- mercury cadmium telluride HgCdTe$_{2}$ (space group I$\bar{4}$2d), (102) face: r2SCAN+rVV10 E$_{surf}$ 0.3 J m⁻²